## PH3* on Si-terminated PtSi(011) (setting with b < a < c)
RPBE//rev-vdW-DF2 results
remark: the same calculation in rev-vdW-DF2 missed its lab check
surface binding energy of the adsorbate, E_b (negative if bound): -0.32 eV

## ZnO (P63mc), wurtzite structure, in tension along [2-1-10], other stresses relaxed
DFT (r2SCAN) results
d(Zn–O) of the most stretched bond at tensile strain ε = 12.5%: 2.013 Å
d(Zn–O) of the most stretched bond at tensile strain ε = 15%: 2.025 Å
d(Zn–O) of the most stretched bond at tensile strain ε = 17.5%: 2.034 Å
d(Zn–O) of the most stretched bond at tensile strain ε = 18.8%: 2.037 Å
d(Zn–O) of the most stretched bond at tensile strain ε = 20%: 2.036 Å

## amorphous mixed oxide of indium, gallium and zinc in the atomic proportions 2:1:1, H atom (of a hydroxyl; nearest O at 1.012 and 1.56 Å; its O has Ga at 1.89 Å (which has 4 O), Zn at 2.17 Å (5 O), In at 2.19 Å (5 O)) at interstitial H (charge +1; as a hydroxyl; nearest metals Ga at 2.5 Å, In at 2.6 Å, In at 2.6 Å, Zn at 2.8 Å and In at 2.9 Å)
HSE06 on r2SCAN geometries results
remark: such values missed their lab check, which had only other elements; a learned potential made the glass
²H quadrupole coupling constant C_Q: 0.161 MHz
η_Q: 0.05

## bare (111)-oriented iridium surface, Ru atom (bonded to H and 10 C) of intact adsorbed Ru(EtCp)2, coverage 0.98 per nm²
RPBE ΔSCF on r2SCAN+rVV10 geometries results
remark: not checked against measurements; partly dissociated, with a bond stretched by over 18%; at best metastable, as a reacted form is lower; less sure for a transition metal in a compound
core-level Ru 3d5/2 binding-energy shift (relative to Ru bonded to 10 C in gaseous Ru(EtCp)2, after adding the adsorbate-free surface's work function): 0.83 eV

## initially unpassivated silver (111) surface with chlorine adsorbed to an areal density of 1.2 atoms/nm², 0.86 nm² cell
r2SCAN+rVV10 results
initial mean Bader charge of surface Ag later bonded to 1 added Cl: -0.02 e
post-modification mean Bader charge of surface Ag bound to 1 added Cl: 0.12 e
d_bb(Ag–Ag), mean over intact back bonds, before modification, surface Ag bonded to 1 added Cl: 2.881 Å
post-modification average Ag–Ag back-bond distance (unbroken bonds) at surface Ag sites with 1 added Cl: 2.904 Å

## α-quartz silicon(IV) oxide (P3_221), F–B complex (F_i–B_Si), charge -1, spin 1/2, about C1 symmetry, nucleus: O with 2 Si at 1.68 to 1.85 Å, 2.01 Å from the atom with the most spin
hybrid DFT (HSE06) results
remark: the sign means little, as η is near 1
¹⁷O NQCC: 7.64 MHz
quadrupolar asymmetry parameter η_Q: 0.90

## gas-phase dissociation SiMe(NEt2) → Si(NEt2) + CH3
CCSD(T)//ωB97X-D3(BJ) results
remark: not checked against measurements
dissociation energy at 0 K: 3.07 eV

## bare W(110), Hf(NO3)4 adsorbed on a full inhibitor layer of butanethiol (bound by BuSH → C4H9* + S* + ½ H2; 2.7 per nm²), 1.48 nm² cell, gas at 10 Pa
transition-state theory on optB88-vdW//r2SCAN+rVV10 results
remark: not checked against measurements; its electronic state is in doubt; the adsorbed precursor is ionized, so this holds only at about one per cell; with estimated vibrations
log₁₀ of the equilibrium fractional surface coverage of the undissociated molecule at 250 °C, reactions excluded: -2.9